[PBEsol] Cu5Ge (space group R32, #155), (11-23) slab: surface energy = 1.43 J m-2
[r2SCAN] MgSc2Te4 (space group Fd-3m), (100) surface (remark: may be polar): surface energy = 0.50 J m-2
[r2SCAN] scheelite-type AgReO4, (123) slab: surface energy = 0.27 J m-2
[r²SCAN+rVV10] ZnS (space group P6_222, #180), (10-12) slab: surface energy = 0.61 J m-2
[r²SCAN+rVV10] Fe5Al6 (space group Immm, #71), (100) slab: surface energy = 1.90 J m-2
[r2SCAN] Zr3NiC (space group Cmcm, #63), (130) slab, NSP calculation: surface energy = 1.86 J m-2
[r2SCAN] NaP4N7 (space group C2/c, #15), (001) slab: surface energy = 1.42 J m-2
[r²SCAN+rVV10] MgAl2S4 (space group Pnma), (211) surface: surface energy = 0.81 J m-2
[r2SCAN] Sc2Hf3N4 (space group C2/m, #12), (001) slab: surface energy = 2.18 J m-2
[r2SCAN] MgCr2Se4 (space group Fd-3m, #227), (100) slab (remark: may be polar): surface energy = 0.73 J m-2
[r2SCAN] YGa3 (space group Pm-3m, #221), (221) slab: surface energy = 0.85 J m-2
[r²SCAN+rVV10] ThRu2Si2 (space group I4/mmm, #139), (001) slab: surface energy = 1.92 J m-2